Na5MgSnSb (P-6m2) (start: HSE06) was studied in G₀W₀@HSE06, where its lowest direct HSE06+G0W0 bandgap equals 0.81 eV and its smallest vertical gap relative to the band gap E$_g$, both from HSE06-based G₀W₀ equals 0.00 eV.

Li$_2$Ni$_3$P (#164) was studied in PBE, where its theoretical density equals 5.86 g/cc, its decomposition energy (negative if stable) equals 97 meV atom⁻¹, its crystal binding energy relative to isolated atoms equals 3.82 eV atom⁻¹ and its N(E$_F$) equals 0.64 per eV per atom.

ThOs$_3$Al$_2$ (#191) was studied in PBE, where its net magnetization equals 0.00 μB per atom.

Sr$_8$Al$_{12}$O$_{21}$Te$_2$ (#8) was studied in r²SCAN, where its calculated electronic band gap equals 1.58 eV.